Computed values

1. Li on W's site in amorphous W4N, mean over sites: r²SCAN (remark: a learned potential made the glass) net atomic charge of Li from Bader analysis 0.83 e, V_Bader(Li) 2.8 Å^3, magnetic moment of Li 0 μB, nearest-neighbor distance of Li 2.26 Å
2. zinc-blende ZnSe (space group F-43m), Li_Zn–Li_Zn complex, charge 0, atom: Li with 4 Se at 2.37 to 2.52 Å, part of the defect: r²SCAN ground-state q_Bader(Li) 0.84 e
3. wurtzite GaN (space group P63mc), Li on Ga's site next to a vacancy of N, charge +1, atom: Li with 3 N at 1.93 to 1.94 Å, part of the defect: r²SCAN ground-state q_Bader(Li) 0.83 e
4. HfC (space group Fm-3m), Li_Hf defect: r²SCAN q_Bader(Li) 0.88 e, local magnetic moment on Li 0 μB, trace of the relaxation volume tensor -0.4 Å^3, shortest lithium-carbon distance 2.40 Å